Simulation summary

- V2W [No. 139]: DFT-LDA average DOS within approximately ±0.2 eV of the Fermi level 1.096 states/eV per atom, mean Fermi speed 4.498 10⁵ m/s
- HfNbRuZn [I4/mmm]: DFT (PBEsol) average DOS within approximately ±0.2 eV of the Fermi level 0.737 states/eV per atom